First-principles data

CaDy3Mn4B16 (space group Pm), double counting: fixed, bands: r2scan, kelvin: 600 by r²SCAN+DMFT at 600 K with a fixed double counting, paramagnetic, with an assumed rate for phonons → DMFT resistivity at 600 K 238 micro-ohm cm